DFT results

Q: What does PBEsol give for tetragonal Pt8Pd (#139)?
A: The formation energy is -0.01 eV atom⁻¹.

Q: What does r²SCAN+SOC give for rhombohedral CaZrP2 (11-20) (#160) (9.4-Å-thick slab)?
A: The E_vac − E_VBM is 3.95 eV.